First-principles data

| crystal | system | method | remark | sum of the two in-plane components of the infrared intensity per cell [km/mol] |
|---|---|---|---|---|
| Si(001)-2×1 with adsorbed H on all spectator sites | band of the rock of GeH3 bonded to Si (mixed with the motion of the slab's own bonds; 4 modes per cell) at the reacting site after the step Ge2H6(g) → GeH3* + GeH3* (at the two atoms of one dimer (bare Si and bare Si)), computational cell 2.4 nm² in area | PBEsol | not checked against measurements; the product may have lower forms; rough, from few k-points | 24 |